First-principles data

According to r2SCAN+rVV10, ZnEt2 adsorbed on bare Ge(100), with buckled dimers (p(2×2)) (coverage 0.78 per nm², reacted: split into ZnC2H5 (on Ge) and C2H5 (on Ge), 1 Zn-C bond opened) (remark: this method missed its lab check; other products may be lower) has a reactive adsorption energy from the gas (negative if exothermic) of -2.41 eV.